Relaxed structures from a DFT study of Ge on Ga's site at the perfect basal screw dislocation in GaN (P63mc)

They can include metastable forms and reference structures, such as a clean host or a free molecule. Learned potentials proposed many of the starting structures, and made any amorphous part.

The defect in the dipole's cell (Ga287GeN288), relaxed in r2SCAN:
576
Lattice="16.6421 -15.5336 1.5917 16.5744 15.5336 -1.592 0 0 12.7345" pbc="T T T"
N 23.269 7.443 -0.69
Ga 10.367 8.079 -0.627
N 12.206 7.452 -0.475
Ga 21.433 8.094 -0.518
N 21.436 10.045 -0.496
Ga 12.213 10.664 -0.488
N 21.434 4.87 -0.41
Ga 12.22 5.499 -0.417
N 17.739 7.459 -0.409
Ga 15.899 8.091 -0.4
N 15.9 10.041 -0.402
Ga 17.74 10.681 -0.397
Ga 21.409 2.921 -0.251
N 15.906 4.865 -0.315
Ga 17.741 5.51 -0.326
N 17.733 12.631 -0.322
Ga 15.897 13.267 -0.296
N 12.205 2.263 -0.184
N 17.724 2.274 -0.138
Ga 15.892 2.916 -0.147
N 15.929 -0.318 0.137
Ga 17.754 0.33 0.114
N 21.446 -0.321 0.206
Ga 12.24 0.317 0.18
N 3.859 2.276 0.209
Ga 29.745 2.914 0.194
N 17.772 -2.904 0.326
Ga 15.928 -2.268 0.301
Ga 23.249 0.35 0.308
N 26.003 2.236 0.344
N 12.247 -2.918 0.39
Ga 21.439 -2.262 0.419
N 10.43 -0.324 0.377
Ga 10.413 -2.268 0.532
N 23.319 -2.881 0.59
Ga 7.61 2.902 0.562
N 7.613 4.854 0.614
Ga 26.052 5.492 0.626
N 10.404 -5.499 0.652
Ga 23.308 -4.877 0.66
N 27.008 -5.492 0.936
Ga 6.701 -4.846 0.937
Ga 24.202 8.087 0.881
N 6.69 -2.892 0.964
Ga 24.22 2.9 1.022
N 24.221 4.846 0.974
Ga 9.444 5.488 0.966
N 9.431 7.446 0.951
Ga 27.027 -2.26 1.086
N 20.502 7.46 1.087
Ga 13.136 8.085 1.125
N 13.136 10.035 1.109
Ga 20.505 10.681 1.112
N 28.844 -2.921 1.199
Ga 4.855 -2.27 1.175
N 27.045 -0.328 1.237
N 9.393 2.249 1.243
N 13.148 4.86 1.198
Ga 20.503 5.512 1.183
N 14.976 7.454 1.192
Ga 18.663 8.096 1.175
N 18.664 10.046 1.185
Ga 14.977 10.674 1.191
Ga 6.645 0.351 1.317
N 18.666 4.872 1.271
Ga 14.983 5.503 1.264
N 14.971 12.624 1.278
Ga 18.659 13.268 1.278
N 4.837 -0.319 1.391
Ga 28.859 0.321 1.421
N 20.471 2.273 1.381
Ga 13.135 2.912 1.398
Ga 18.646 2.923 1.431
N 32.536 -0.318 1.458
Ga 1.149 0.329 1.482
N 14.969 2.271 1.46
N 15.001 -13.263 1.725
N 18.686 -0.318 1.731
Ga 14.999 0.322 1.711
Ga 18.679 -12.612 1.753
N 13.176 -0.323 1.787
Ga 20.505 0.343 1.751
N 28.813 2.262 1.777
Ga 4.794 2.925 1.841
N 18.697 -10.661 1.913
Ga 15.015 -10.03 1.921
N 15.01 -2.909 1.908
Ga 18.692 -2.266 1.91
Ga 26.988 2.908 1.943
N 13.18 -10.674 1.986
Ga 20.533 -10.023 2.001
N 15.008 -8.08 1.993
Ga 18.692 -7.44 2.01
N 18.699 -5.488 2.001
Ga 15.008 -4.859 1.994
N 20.542 -2.904 2.012
Ga 13.17 -2.272 1.955
N 24.295 -0.316 2.032
Ga 9.445 0.319 1.96
N 6.59 2.244 2.026
N 20.533 -8.071 2.097
Ga 13.167 -7.447 2.061
N 13.172 -5.499 2.075
Ga 20.536 -4.859 2.079
N 9.464 -8.091 2.233
N 9.464 -2.906 2.166
N 26.996 4.849 2.176
Ga 6.663 5.487 2.195
Ga 24.235 -7.455 2.305
N 24.24 -5.49 2.271
Ga 9.472 -4.855 2.257
Ga 24.26 -2.247 2.259
N 7.634 -5.493 2.506
Ga 26.081 -4.864 2.523
Ga 7.641 -2.255 2.545
N 23.269 7.443 2.493
N 26.07 -2.912 2.614
N 10.389 4.852 2.597
Ga 23.272 5.49 2.578
Ga 10.367 8.079 2.558
N 23.197 2.238 2.744
N 12.207 7.45 2.709
Ga 21.432 8.093 2.664
N 21.436 10.045 2.687
Ga 12.212 10.666 2.697
N 3.921 -2.901 2.766
Ga 29.78 -2.272 2.826
N 7.687 -0.312 2.757
Ga 26.056 0.327 2.836
Ga 10.377 2.906 2.833
N 21.43 4.877 2.774
Ga 12.22 5.498 2.767
N 17.739 7.459 2.774
Ga 15.899 8.091 2.784
N 15.9 10.041 2.781
Ga 17.74 10.681 2.786
Ga 21.402 2.929 2.934
N 15.906 4.865 2.869
Ga 17.741 5.51 2.857
N 17.733 12.631 2.861
Ga 15.896 13.266 2.887
N 2.077 -0.315 3.049
N 29.786 -0.325 2.995
Ga 3.902 0.34 3.032
N 12.205 2.263 2.999
N 17.725 2.274 3.044
Ga 15.892 2.916 3.036
Ga 31.612 0.323 3.069
N 17.756 -13.259 3.323
Ga 15.926 -12.618 3.332
N 15.929 -0.319 3.32
Ga 17.754 0.329 3.296
N 21.445 -0.32 3.389
Ga 12.24 0.317 3.364
N 3.86 2.276 3.393
Ga 29.745 2.914 3.379
N 15.937 -10.668 3.499
Ga 17.773 -10.026 3.511
N 17.774 -2.904 3.509
Ga 15.93 -2.268 3.484
Ga 23.249 0.357 3.469
N 26.002 2.247 3.531
N 21.463 -10.655 3.594
Ga 12.253 -10.033 3.601
N 17.771 -8.075 3.595
Ga 15.93 -7.443 3.585
N 15.934 -5.492 3.587
Ga 17.771 -4.855 3.585
N 12.247 -2.918 3.574
Ga 21.46 -2.267 3.611
N 10.43 -0.324 3.561
N 12.24 -8.084 3.659
Ga 21.464 -7.446 3.705
N 21.469 -5.49 3.684
Ga 12.244 -4.864 3.672
Ga 10.413 -2.268 3.716
Ga 7.61 2.902 3.745
Ga 10.399 -7.449 3.81
N 10.405 -5.498 3.836
Ga 23.305 -4.855 3.846
N 23.297 -2.897 3.814
N 7.613 4.854 3.797
Ga 26.052 5.493 3.81
N 23.302 -8.089 3.874
N 27.012 -5.5 4.124
Ga 6.701 -4.847 4.12
N 6.69 -2.893 4.147
Ga 9.444 5.487 4.149
N 9.431 7.443 4.135
Ga 24.202 8.087 4.064
Ga 24.219 2.908 4.204
N 24.221 4.854 4.159
Ga 27.026 -2.268 4.255
N 20.501 7.463 4.271
Ga 13.137 8.084 4.308
N 13.138 10.034 4.293
Ga 20.505 10.681 4.295
N 28.853 -2.92 4.389
Ga 4.854 -2.27 4.358
N 27.04 -0.326 4.41
N 9.393 2.249 4.427
N 13.148 4.86 4.382
Ga 14.983 5.502 4.447
Ga 20.5 5.515 4.366
N 14.976 7.453 4.375
Ga 18.662 8.097 4.359
N 18.663 10.046 4.369
Ga 14.977 10.674 4.375
Ga 6.645 0.351 4.501
N 18.664 4.873 4.455
N 14.974 12.624 4.463
Ga 18.658 13.268 4.462
N 4.837 -0.319 4.575
N 32.536 -0.319 4.643
Ga 28.852 0.319 4.602
N 14.969 2.27 4.643
N 20.467 2.276 4.566
Ga 13.135 2.911 4.581
Ga 18.643 2.924 4.614
Ga 1.149 0.329 4.666
N 15.002 -13.263 4.909
Ga 18.679 -12.612 4.937
N 18.684 -0.317 4.914
Ga 14.999 0.322 4.894
Ga 20.504 0.343 4.928
N 13.176 -0.323 4.971
N 28.813 2.262 4.96
Ga 4.794 2.925 5.025
N 18.697 -10.661 5.097
Ga 15.015 -10.03 5.105
N 15.012 -2.909 5.091
Ga 13.171 -2.272 5.138
Ga 18.692 -2.266 5.095
Ga 9.445 0.319 5.144
Ga 26.988 2.91 5.126
N 13.18 -10.674 5.169
Ga 20.533 -10.023 5.184
N 15.008 -8.08 5.177
Ga 13.168 -7.446 5.244
Ga 18.693 -7.44 5.194
N 18.698 -5.489 5.185
Ga 15.009 -4.859 5.178
N 20.533 -2.903 5.202
N 24.298 -0.317 5.208
N 6.59 2.244 5.21
N 20.534 -8.072 5.281
N 13.172 -5.498 5.258
Ga 20.536 -4.857 5.26
N 9.464 -2.906 5.349
N 9.465 -8.09 5.416
Ga 9.472 -4.855 5.441
Ga 24.25 -2.257 5.426
N 26.996 4.851 5.361
Ga 6.663 5.487 5.378
Ga 24.237 -7.452 5.487
N 24.242 -5.493 5.458
N 7.634 -5.492 5.689
Ga 26.082 -4.861 5.704
Ga 7.64 -2.255 5.729
N 23.269 7.446 5.677
Ga 10.368 8.078 5.74
N 26.07 -2.91 5.798
N 10.389 4.852 5.781
Ga 23.271 5.494 5.761
Ga 21.432 8.095 5.848
N 3.921 -2.901 5.95
N 7.687 -0.312 5.94
N 23.195 2.244 5.926
Ga 12.221 5.498 5.95
N 12.208 7.45 5.892
N 21.435 10.046 5.871
Ga 12.213 10.666 5.879
Ga 29.782 -2.272 6.008
Ga 26.056 0.323 6.009
Ga 10.378 2.906 6.016
N 21.429 4.879 5.957
Ga 17.74 5.51 6.041
N 17.738 7.459 5.958
Ga 15.899 8.091 5.967
N 15.9 10.042 5.966
Ga 17.739 10.681 5.97
N 17.733 12.631 6.046
Ga 21.399 2.932 6.116
N 15.905 4.865 6.052
Ga 15.895 13.266 6.072
N 2.076 -0.315 6.233
N 29.784 -0.324 6.177
Ga 3.902 0.339 6.216
N 12.205 2.263 6.183
N 17.723 2.275 6.229
Ga 15.891 2.916 6.22
Ga 31.61 0.323 6.252
N 17.757 -13.259 6.506
Ga 15.926 -12.618 6.516
N 15.927 -0.319 6.504
Ga 12.24 0.317 6.548
Ga 17.752 0.33 6.478
N 21.444 -0.319 6.571
Ga 23.244 0.362 6.626
N 3.86 2.276 6.576
Ga 29.745 2.913 6.562
N 15.937 -10.668 6.683
Ga 17.773 -10.026 6.694
N 17.773 -2.904 6.695
Ga 15.93 -2.268 6.668
N 10.43 -0.324 6.744
N 26.002 2.246 6.714
N 21.463 -10.655 6.778
Ga 12.253 -10.032 6.785
N 12.24 -8.083 6.843
N 17.771 -8.075 6.779
Ga 15.93 -7.442 6.769
N 15.935 -5.492 6.772
Ga 17.771 -4.855 6.768
N 12.247 -2.918 6.757
Ga 21.463 -2.268 6.792
Ga 21.465 -7.445 6.887
N 21.47 -5.489 6.868
Ga 12.244 -4.864 6.856
Ga 10.413 -2.268 6.899
Ga 7.61 2.901 6.928
Ga 10.399 -7.448 6.994
N 10.404 -5.498 7.019
Ga 23.307 -4.853 7.027
N 23.301 -2.894 7.019
N 7.613 4.854 6.98
Ga 26.053 5.494 6.993
N 23.303 -8.088 7.058
Ga 24.202 8.088 7.248
N 27.013 -5.501 7.307
Ga 6.701 -4.847 7.304
N 6.69 -2.892 7.331
N 24.221 4.856 7.343
Ga 9.444 5.487 7.332
N 9.431 7.444 7.318
Ga 27.027 -2.268 7.425
Ga 24.222 2.911 7.381
Ga 4.854 -2.27 7.542
Ga 20.499 5.518 7.55
N 20.501 7.464 7.455
Ga 13.137 8.084 7.491
Ga 18.662 8.097 7.543
N 13.137 10.035 7.478
Ga 20.505 10.681 7.479
N 28.854 -2.92 7.573
N 27.038 -0.325 7.592
N 9.393 2.249 7.61
N 13.148 4.86 7.566
N 18.664 4.874 7.639
Ga 14.983 5.503 7.631
N 14.976 7.454 7.559
N 18.664 10.047 7.553
Ga 14.977 10.674 7.559
N 14.97 12.624 7.649
Ga 18.659 13.268 7.646
Ga 6.645 0.351 7.684
N 20.465 2.277 7.749
N 4.837 -0.319 7.759
N 32.534 -0.318 7.827
Ga 28.851 0.319 7.783
N 14.969 2.271 7.827
Ga 13.135 2.911 7.765
Ga 18.641 2.925 7.798
Ga 1.148 0.329 7.85
N 15.002 -13.263 8.092
Ga 18.679 -12.612 8.12
N 18.682 -0.318 8.097
Ga 14.999 0.322 8.078
Ga 20.497 0.345 8.104
N 28.812 2.262 8.144
N 13.176 -0.323 8.155
Ga 4.794 2.925 8.208
N 18.697 -10.66 8.28
Ga 15.015 -10.03 8.288
N 15.01 -2.909 8.275
Ga 13.17 -2.272 8.322
Ga 18.693 -2.267 8.279
Ga 9.445 0.319 8.327
Ga 26.988 2.91 8.306
N 13.18 -10.674 8.353
Ga 20.534 -10.022 8.368
N 15.008 -8.08 8.361
Ga 13.167 -7.446 8.428
Ga 18.693 -7.44 8.377
N 13.172 -5.498 8.442
N 18.7 -5.487 8.369
Ga 15.008 -4.858 8.361
Ga 20.538 -4.858 8.441
N 20.543 -2.903 8.391
N 24.302 -0.314 8.4
N 6.59 2.244 8.393
N 20.534 -8.07 8.465
N 9.464 -2.905 8.533
N 26.996 4.851 8.545
N 9.465 -8.089 8.6
N 24.243 -5.488 8.644
Ga 9.472 -4.855 8.624
Ga 24.267 -2.248 8.6
Ga 6.663 5.485 8.561
Ga 24.237 -7.454 8.669
N 7.634 -5.492 8.873
Ga 26.085 -4.862 8.883
Ga 7.64 -2.255 8.912
Ga 23.272 5.493 8.946
N 23.269 7.445 8.861
Ga 10.368 8.076 8.922
N 26.074 -2.909 8.978
N 10.389 4.852 8.964
Ga 21.432 8.094 9.033
N 3.921 -2.901 9.133
N 7.687 -0.312 9.124
N 23.191 2.25 9.109
N 21.429 4.881 9.14
Ga 12.221 5.498 9.134
N 12.208 7.45 9.076
N 17.739 7.459 9.142
N 15.9 10.041 9.149
N 21.436 10.045 9.055
Ga 12.213 10.664 9.064
Ga 29.778 -2.273 9.193
Ga 26.059 0.329 9.189
Ga 10.378 2.906 9.2
N 15.906 4.865 9.236
Ga 17.741 5.51 9.225
Ga 15.899 8.091 9.151
Ga 17.74 10.681 9.154
N 17.733 12.631 9.229
Ga 21.394 2.937 9.299
Ga 15.896 13.266 9.255
N 2.076 -0.315 9.416
N 29.78 -0.325 9.362
Ga 3.902 0.339 9.399
Ga 31.608 0.322 9.436
N 12.205 2.263 9.367
N 17.724 2.275 9.413
Ga 15.891 2.916 9.404
N 17.756 -13.259 9.69
Ga 15.926 -12.618 9.699
N 15.928 -0.318 9.688
Ga 12.24 0.317 9.731
Ga 17.753 0.33 9.664
Ga 29.744 2.914 9.745
N 21.437 -0.323 9.755
Ga 23.215 0.376 9.774
N 3.859 2.276 9.76
N 15.937 -10.669 9.867
Ga 17.773 -10.026 9.878
N 12.247 -2.918 9.941
N 17.77 -2.904 9.876
Ga 15.927 -2.267 9.851
N 10.43 -0.324 9.928
N 26.001 2.244 9.898
N 21.462 -10.655 9.961
Ga 12.253 -10.032 9.969
N 12.24 -8.083 10.027
N 17.771 -8.075 9.962
Ga 15.93 -7.443 9.952
N 15.934 -5.492 9.955
Ga 12.243 -4.864 10.039
Ga 17.77 -4.855 9.951
Ga 21.452 -2.263 9.983
Ga 21.464 -7.445 10.07
N 21.475 -5.483 10.053
Ga 10.413 -2.268 10.083
Ga 7.61 2.902 10.112
N 23.302 -8.089 10.24
Ga 10.399 -7.449 10.178
N 10.404 -5.498 10.203
Ga 23.314 -4.875 10.218
N 23.341 -2.883 10.249
N 7.613 4.855 10.164
Ga 26.052 5.492 10.177
Ga 24.202 8.088 10.432
N 27.012 -5.498 10.491
Ga 6.701 -4.846 10.487
N 6.69 -2.892 10.515
N 24.221 4.85 10.527
Ga 9.445 5.485 10.517
N 9.433 7.443 10.502
Ga 27.026 -2.26 10.594
Ga 24.223 2.905 10.57
N 20.501 7.462 10.64
Ga 4.854 -2.269 10.725
N 13.148 4.861 10.749
Ga 20.502 5.515 10.736
N 14.976 7.453 10.743
Ga 13.137 8.084 10.675
Ga 18.662 8.096 10.727
N 13.138 10.034 10.661
N 18.664 10.046 10.736
Ga 14.978 10.674 10.742
Ga 20.505 10.681 10.663
N 28.84 -2.92 10.762
N 27.031 -0.324 10.781
N 9.393 2.25 10.794
N 18.665 4.873 10.823
Ga 14.983 5.502 10.815
N 14.971 12.624 10.83
Ga 18.659 13.268 10.829
N 4.837 -0.318 10.942
Ga 6.645 0.351 10.868
N 20.469 2.275 10.933
Ga 13.135 2.912 10.949
N 32.535 -0.318 11.01
Ga 1.149 0.329 11.033
Ga 28.851 0.321 10.968
N 14.969 2.271 11.011
Ga 18.644 2.924 10.983
N 15.001 -13.264 11.276
Ga 18.679 -12.612 11.304
N 13.176 -0.323 11.339
N 18.686 -0.316 11.282
Ga 14.999 0.323 11.262
Ga 20.503 0.347 11.3
N 28.812 2.262 11.327
Ga 4.794 2.925 11.391
N 13.18 -10.674 11.537
N 18.697 -10.66 11.464
Ga 15.015 -10.03 11.472
N 15.008 -8.08 11.544
Ga 15.008 -4.858 11.545
N 15.01 -2.909 11.459
Ga 13.17 -2.272 11.506
Ga 18.684 -2.265 11.46
Ga 9.445 0.319 11.511
Ga 26.987 2.908 11.491
Ga 20.533 -10.022 11.551
N 20.534 -8.069 11.648
Ga 13.167 -7.446 11.611
Ga 18.692 -7.441 11.561
N 13.172 -5.498 11.626
N 18.699 -5.488 11.552
Ga 20.534 -4.859 11.626
N 20.531 -2.904 11.564
N 24.301 -0.396 11.631
N 6.59 2.244 11.577
N 9.464 -2.905 11.716
N 26.995 4.849 11.728
Ga 6.662 5.484 11.747
N 9.465 -8.091 11.784
N 24.242 -5.504 11.827
Ga 9.472 -4.855 11.808
Ge 24.25 -2.261 11.807
Ga 24.236 -7.468 11.854
N 7.634 -5.492 12.057
Ga 26.076 -4.886 12.066
N 26.01 -2.901 12.138
Ga 7.64 -2.255 12.096
N 10.389 4.852 12.149
Ga 23.273 5.492 12.129
N 3.921 -2.901 12.317
N 7.687 -0.311 12.307
N 23.207 2.211 12.291
Ga 29.78 -2.269 12.375
Ga 26.079 0.319 12.398
Ga 10.378 2.906 12.384
N 29.782 -0.323 12.544
N 2.076 -0.315 12.599
Ga 3.902 0.34 12.583
Ga 31.61 0.323 12.619
N 17.756 -13.258 12.873
Ga 15.926 -12.618 12.882
N 15.937 -10.669 13.05
N 21.462 -10.655 13.145
Ga 17.773 -10.026 13.062
N 17.771 -8.075 13.146
Ga 15.93 -7.443 13.136
N 15.934 -5.492 13.138
Ga 17.77 -4.855 13.135
Ga 12.253 -10.033 13.152
N 12.24 -8.084 13.21
N 21.472 -5.485 13.235
Ga 12.243 -4.864 13.223
Ga 21.463 -7.447 13.255
N 23.301 -8.09 13.426
Ga 10.399 -7.449 13.361
